Computed values

With HSE06, we obtain for In substituting for Ti (next to 9 Pd and 5 Ti) in Ti3Pd5 (P4/mmm) (16.7% In) a density of states within about 0.4 eV of the Fermi energy of 0.449 states/eV per atom. With r2SCAN, we obtain for NiAuIn<sub>4</sub> (#123) a density of states within about 0.4 eV of the Fermi energy of 0.375 states/eV per atom. With HSE06, we obtain for Au substituting for Co in delafossite PdCoO2 (R-3m) (1 in 7) a density of states within about 0.4 eV of the Fermi energy of 0.270 states/eV per atom. Calculations on MgLa2Zn3Ga4 (C222) with PBEsol yield a density of states within about 0.4 eV of the Fermi energy of 0.328 states/eV per atom. With r2SCAN+SOC, we obtain for ZrTi<sub>4</sub>VN<sub>6</sub> (#1) a density of states within about 0.4 eV of the Fermi energy of 0.431 states/eV per atom. Calculations on La9AlSn2 (P4/mmm) with AM05 yield a density of states within about 0.4 eV of the Fermi energy of 1.227 states/eV per atom. Calculations on Si substituting for Ti in rock-salt TiN (Fm-3m) (1 in 27) with HSE06 yield a density of states within about 0.4 eV of the Fermi energy of 0.306 states/eV per atom. Calculations on Al at the Si position (site 5 of 8) in GeSi<sub>4</sub>C<sub>2</sub> (#8) (1 in every 24 substituted) with r2SCAN+SOC yield a density of states within about 0.4 eV of the Fermi energy of 0.175 states/eV per atom. Calculations on NbPd<sub>6</sub>Cu (#123) with OFR2 yield a density of states within about 0.4 eV of the Fermi energy of 0.758 states/eV per atom. Calculations on Ga substituting for Ge in MnCo2Ge (Fm-3m) (1 in 8) with r2SCAN yield a density of states within about 0.4 eV of the Fermi energy of 0.420 states/eV per atom, a spin polarisation near the Fermi level of 50.14 %, a net μ<sub>spin</sub> per cell of 39.35 μB and a largest local spin magnetic moment μ<sub>spin</sub> of 3.217 μB. With PBEsol, we obtain for a neutral H interstitial defect in MgIr<sub>3</sub> (#139) (supercell size: 32 atoms) a density of states within about 0.4 eV of the Fermi energy of 0.641 states/eV per atom. With r2SCAN, we obtain for ScHfZr2N (P2/m) a density of states within about 0.4 eV of the Fermi energy of 0.846 states/eV per atom. Calculations on a neutral C interstitial in CsAgCl3 (I4/mmm) (40-atom cell) with r2SCAN+SOC yield a density of states within about 0.4 eV of the Fermi energy of 0.247 states/eV per atom. With LAK, we obtain for δ-AuSn a density of states within about 0.4 eV of the Fermi energy of 0.311 states/eV per atom. With OFR2, we obtain for Bi at the Al position (next to 10 Al and 2 Mo) in MoAl<sub>5</sub> (#167) (10% Bi doping) a density of states within about 0.4 eV of the Fermi energy of 0.422 states/eV per atom. With optPBE-vdW, we obtain for Au at the Sn position in A15 V<sub>3</sub>Sn (1 in every 8 substituted) a density of states within about 0.4 eV of the Fermi energy of 1.367 states/eV per atom. Calculations on Ga at the Zn position in Sr<sub>3</sub>CoZnO<sub>6</sub> (#167) (1 in every 4 substituted) with r2SCAN yield a density of states within about 0.4 eV of the Fermi energy of 0.266 states/eV per atom, a spin polarisation near the Fermi level of -91.61 %, a net μ<sub>spin</sub> per cell of 3 μB and a largest local spin magnetic moment μ<sub>spin</sub> of 0.683 μB. Calculations on a neutral C-on-N antisite (site 2 of 3) in Hf<sub>5</sub>ZrC<sub>3</sub>N<sub>3</sub> (#156) (supercell size: 36 atoms) with HSE06 yield a density of states within about 0.4 eV of the Fermi energy of 0.176 states/eV per atom. With BLYP, we obtain for AuBiOS (#67) a density of states within about 0.4 eV of the Fermi energy of 0.044 states/eV per atom. Calculations on a neutral In-on-Au antisite (4-fold site) in Ca<sub>2</sub>Au<sub>3</sub>InAl<sub>4</sub> (#115) (supercell size: 30 atoms) with r2SCAN yield a density of states within about 0.4 eV of the Fermi energy of 0.381 states/eV per atom. Calculations on O substituting for B in Pt3B (P6322) (1 in 6) with MVS yield a density of states within about 0.4 eV of the Fermi energy of 0.481 states/eV per atom. Calculations on a neutral Pd vacancy in PdIn<sub>2</sub> (#140) (supercell size: 24 atoms) with GAM yield a density of states within about 0.4 eV of the Fermi energy of 0.437 states/eV per atom. With MVS, we obtain for a neutral H interstitial defect in Yb<sub>4</sub>As<sub>3</sub> (#220) (supercell size: 28 atoms) a density of states within about 0.4 eV of the Fermi energy of 0.535 states/eV per atom. Calculations on a neutral native Pd interstitial in PdNi<sub>3</sub>Se<sub>6</sub> (#146) (supercell size: 30 atoms) with r2SCAN+rVV10 yield a density of states within about 0.4 eV of the Fermi energy of 0.562 states/eV per atom.